- tetragonal (P42/nmc) Hf0.5Zr0.5O2 with Ge on 6.25% of the cation sites, clamped to the polar phase's (001) plane at 0% biaxial strain, in its own lowest orientation, one quasi-random Hf15Zr15Ge2O64 cell: r²SCAN+rVV10 (remark: the tetragonal cell is distorted, and is tetragonal only on average) effective coordination number of Ge 4.0, mean bond length of Ge 1.783 Å, effective coordination number of Hf 6.1, mean bond length of Hf 2.110 Å, effective coordination number of Zr 6.5, mean bond length of Zr 2.142 Å
- tetragonal polymorph of ZrO2 (P42/nmc) with germanium replacing 6.25% of the host cations, coherent with the (001) plane of the polar phase at 0% biaxial strain, in its own most stable orientation, one SQS supercell (Zr30Ge2O64): r²SCAN+rVV10 effective coordination number of Ge 4.0, mean bond length of Ge 1.792 Å, effective coordination number of Zr 6.3, mean bond length of Zr 2.135 Å, effective coordination number of O 2.9, mean bond length of O 2.099 Å